Calculated properties

r2SCAN+rVV10 run on slab model of the orthorhombic Pca21 Hf0.5Zr0.5O2 (100) surface (free-standing, 6 cation layers), polar axis c, Hf and Zr in alternate planes, with 1 × (O replaced by 2 Cl) on each face per 26 Å² cell (remark: not checked against measurements) finished: surface stress along the cell's 5.04 Å edge (positive if tensile) = -2.73 N/m, surface stress perpendicular to the cell's 5.04 Å edge (positive if tensile) = -4.78 N/m, magnitude of the shear surface stress along the cell's 5.04 Å edge = 1.80 N/m
r2SCAN ΔSCF on r2SCAN+rVV10 geometries run on bare AlN(10-10) surface, C atom (bonded to 2 F and C, and to N of the surface) of intact adsorbed hexafluorobutadiene, coverage 1.08 per nm² (remark: its lab check passed, but had no case like this; at best metastable, as a reacted form is lower) finished: core-level C 1s binding energy (from the vacuum level of the adsorbate-free surface, calibrated to one measured line) = 294.89 eV